First-principles data

PBEsol ΔSCF on HSE06 geometries run on a-HfO2-coated a-In2O3, In atom (bonded to 5 O at 2.17 to 2.27 Å and 1 N at 2.20 Å; bonded to the added N; 2.1 Å into the amorphous In2O3 from the interface) at an O vacancy with added N (charge -1; at the interface) in a stack (remark: atoms' shifts narrowly missed their lab check; one small model of the interface) finished: In 3d core-electron binding energy shift (ΔCEBE), zeroed at the interior average of the amorphous In2O3 film without the defect = -0.86 eV, In 3d initial-state shift with respect to the average binding energy in the interior of the amorphous In2O3 without the defect = -0.79 eV, final-state contribution to the In 3d core-level shift relative to the mean line inside defect-free amorphous In2O3 = -0.07 eV
HSE06 ΔSCF on r2SCAN geometries run on non-crystalline In–Ga–Zn oxide with [In]:[Ga]:[Zn] = 2:3:1, In atom (with a share of the trapped electrons; neighbours O at 2.05, 2.16, 2.27 and 2.29 Å; nearest metal Ga at 2.57 Å; 3.15 Å from the defect) at interstitial H (charge -1; as a hydroxyl; nearest metals Ga at 2.3 Å, Zn at 2.5 Å, Zn at 2.8 Å, Ga at 2.9 Å and In at 2.9 Å) (remark: not checked against measurements; a learned potential made the glass; it may ionize in a larger cell; metals trap two of the electrons, and in HSE06 such forms are almost never as stable as charge +1; without the cell's charged background, about 0.2 eV higher per unit of positive charge) finished: In 3d binding energy relative to the average for indium in the defect-free film = -1.00 eV
HSE06 ΔSCF on r2SCAN geometries run on non-crystalline In–Ga–Zn oxide with [In]:[Ga]:[Zn] = 5:1:3, In atom (neighbours O at 2.09, 2.18, 2.27, 2.28 and 2.38 Å; H at 1.79 Å; nearest metal Zn at 2.95 Å; 1.79 Å from the defect) at an O vacancy with one H 3.0 Å away (charge -1; as H on metal; the missing O was bonded to 1 Ga and 2 Zn; the metals nearest to the vacant site are Ga at 1.6 Å, Zn at 1.7 Å, Zn at 2.0 Å, Zn at 3.0 Å and Zn at 3.2 Å) (remark: not checked against measurements; a learned potential made the glass; it may ionize in a larger cell; metals trap two of the electrons, and in HSE06 such forms are almost never as stable as charge +1; without the cell's charged background, about 0.2 eV higher per unit of positive charge) finished: In 3d binding energy relative to the average for indium in the defect-free film = -0.48 eV
LAK ΔSCF on r2SCAN geometries run on non-crystalline In–Ga–Zn oxide with [In]:[Ga]:[Zn] = 2:1:2, In atom (with a share of the trapped electrons; neighbours O at 2.15, 2.19, 2.20 and 2.57 Å; nearest metal In at 2.93 Å; 1.46 Å from the defect) at an O vacancy (charge 0; the missing O was bonded to 2 In and 1 Ga; nearest metals In at 1.5 Å, In at 2.0 Å, Ga at 2.1 Å, Ga at 3.2 Å and Zn at 3.4 Å) (remark: not checked against measurements; a learned potential made the glass) finished: In 3d binding energy relative to the average for indium in the defect-free film = -0.27 eV